First-principles data

Mo2F5 (C2/c); PBEsol (remark: not the ground state); average distance from the Mo site to its first coordination shell: 2.060 Å